When the ligand transfer F* + Sn(acac)2 → acac* + SnF(acac), which hands acac to a top Al atom (originally bonded to 5 F) on (112̄0) surface of α-AlF₃ (1.39 nm² surface cell) is calculated with ωB97M-V//r2SCAN+rVV10 (remark: not checked against measurements), the energy of the most strongly bound state found relative to the separated reactants is -3.99 eV and the energy change from the most tightly bound state found to the separated products is 2.26 eV.
We ran r2SCAN+rVV10 on the ligand transfer F* + SiCl(CH3)3 → Cl* + SiF(CH3)3, which hands Cl to a top Sc atom (originally bonded to 5 F) on ScF3(100) at its fivefold site (1.62 nm² cell) (remark: not checked against measurements) and found that its energy of the most strongly bound state found relative to the separated reactants is -1.71 eV and its energy change from the most tightly bound state found to the separated products is 1.36 eV.
We ran HSE06-D3(BJ)//r2SCAN+rVV10 on the ligand transfer F* + BCl3 → Cl* + BFCl2, which hands Cl to a top In atom (originally bonded to 3 O and 3 F) on fluorinated bixbyite In₂O₃(111) with 3.4 F/nm² (1.78 nm² surface cell) (remark: not checked against measurements) and found that its energy of the most strongly bound state found relative to the separated reactants is -3.17 eV and its energy change from the most tightly bound state found to the separated products is 2.05 eV.
We ran HSE06-D3(BJ)//r2SCAN+rVV10 on the ligand transfer F* + AlCl2(CH3) → Cl* + AlFCl(CH3), which hands Cl to a top Al atom (originally bonded to 4 F and 2 O) on amorphous AlOF (1.39 nm² surface cell) (remark: not checked against measurements; one site of one small amorphous model; the starting site has a lower form) and found that its energy of the most strongly bound state found relative to the separated reactants is -2.06 eV and its energy change from the most tightly bound state found to the separated products is 2.09 eV.
When the ligand transfer F* + BBr3 → Br* + BFBr2, which hands Br to a top Hf atom (originally bonded to 5 F and 1 O) on amorphous HfO₂ with 6.7×10¹⁴ F atoms/cm² (1.19 nm² surface cell) is calculated with rev-vdW-DF2//r2SCAN+rVV10 (remark: not checked against measurements; one patch of a glass that a learned potential made; the surface is metastable, as it has a lower form), the energy of the most strongly bound state found relative to the separated reactants is -1.52 eV and the energy change from the most tightly bound state found to the separated products is 1.16 eV.
When the ligand transfer F* + PCl3 → Cl* + PFCl2, which hands Cl to a top Ga atom (originally bonded to 3 F and 2 O) on fluorinated β-Ga2O3(010), with 11.6 F per nm² (1.37 nm² cell) is calculated with r2SCAN+rVV10 (remark: not checked against measurements; the surface is metastable, as it has a lower form), the energy of the most strongly bound state found relative to the separated reactants is -1.42 eV and the energy change from the most tightly bound state found to the separated products is 0.73 eV.
When the ligand transfer F* + Ga(CH3)3 → CH3* + GaF(CH3)2, which hands CH3 to a top Ga atom (originally bonded to 5 F) on GaF3(01-12) at its fivefold site (2.01 nm² cell) is calculated with HSE06-D3(BJ)//r2SCAN+rVV10 (remark: not checked against measurements), the energy of the most strongly bound state found relative to the separated reactants is -2.40 eV and the energy change from the most tightly bound state found to the separated products is 2.63 eV.
When the ligand transfer F* + BF2Cl → Cl* + BF3, which hands Cl to a top La atom (originally bonded to 9 F) on LaF₃(0001) surface (1.33 nm² surface cell) is calculated with r2SCAN+rVV10 (remark: not checked against measurements), the energy of the most strongly bound state found relative to the separated reactants is -2.16 eV and the energy change from the most tightly bound state found to the separated products is 1.36 eV.
We ran HSE06-D3(BJ)//r2SCAN+rVV10 on the ligand transfer F* + HBr → Br* + HF, which hands Br to a top Zr atom (originally bonded to 6 F) on β-ZrF₄ (100) surface (1.54 nm² surface cell) (remark: not checked against measurements) and found that its energy of the most strongly bound state found relative to the separated reactants is -0.67 eV and its energy change from the most tightly bound state found to the separated products is 0.81 eV.
When the ligand transfer F* + CCl4 → Cl* + CFCl3, which hands Cl to a top Hf atom (originally bonded to 6 F) on HfF4(100) (1.52 nm² cell) is calculated with RPBE//r2SCAN+rVV10 (remark: not checked against measurements), the energy of the most strongly bound state found relative to the separated reactants is 0.79 eV and the energy change from the most tightly bound state found to the separated products is -0.66 eV.
We ran r2SCAN+rVV10 on the ligand transfer F* + SiCl3(CH3) → Cl* + SiFCl2(CH3), which hands Cl to a top Zn atom (originally bonded to 5 F) on ZnF2(110) (1.65 nm² cell) (remark: not checked against measurements) and found that its energy of the most strongly bound state found relative to the separated reactants is -1.88 eV and its energy change from the most tightly bound state found to the separated products is 1.10 eV.